First-principles data

1. tetragonal ordered In0.75Ga0.25As [P-4m2]: r²SCAN lowest optical phonon at the zone centre (negative if imaginary) 49.00 cm⁻¹, mean lattice thermal conductivity at 300 K 17.15 W/(m K), lattice thermal conductivity across the c axis at 300 K 17.86 W/(m K), lattice thermal conductivity along the c axis at 300 K 15.74 W/(m K), mean lattice thermal conductivity at 300 K with a single isotope of each element 17.21 W/(m K); vs lab value: In0.75Ga0.25As (alloy, F-43m): thermal conductivity 0.08 W/(cm K) (polycrystal, 300 K)